Simulation summary

We ran AM05 on Fr2Cs3HBr4 [Cm] (remark: doubtful: it includes the strain energy of another functional's geometry) and found that its energy of mixing from Fr5HBr4 and Cs5HBr4 in the I4/m structure is 0.626 meV/atom.